Simulation summary

Within HSE06 (partly with r2SCAN force constants) + T-matrix and Boltzmann transport, the point defect Ru(C) in 4H-silicon carbide (4H, C(k) site, neutral charge state, defect concentration 1×10²⁰ cm⁻³, directionally averaged) (remark: the same calculation in r2SCAN missed its lab check; from a small supercell, whose images affect the defect strongly; rough, as it relaxed to another structure than r2SCAN's; that move may be an artifact of one k-point) is found to have a phonon thermal conductivity at 300 K with the defect's mass mismatch but unchanged force constants of 176 W/m·K and a lattice thermal conductivity at 300 K with defect scattering from force-constant changes only of 235 W/m·K. Within HSE06 (partly with r2SCAN force constants) + T-matrix and Boltzmann transport, the point defect Au(Zn) in indium gallium zinc oxide (#160) (ordered approximant, +1 charged defect, excl. free-carrier scattering, directional avg.) (remark: the same calculation in r2SCAN missed its lab check on dopants that give free carriers; the defect's scattering is probably a little low; the real, disordered material conducts heat much less well) is found to have a κL at 300 K with 1 × 10¹⁷ defects/cm³ of 25.4 W/m·K, a kL (300 K, defect conc. 1e18 cm⁻³) of 25.1 W/m·K, a phonon contribution to the thermal conductivity at 300 K with 1 × 10¹⁹ defects per cm³ of 23.3 W/m·K, a phonon thermal conductivity at 300 K and a defect density of 1 × 10²⁰ cm⁻³ of 17.0 W/m·K and a lattice part of the thermal conductivity at 300 K with 1 × 10²¹ defects per cm³ of 8.55 W/m·K.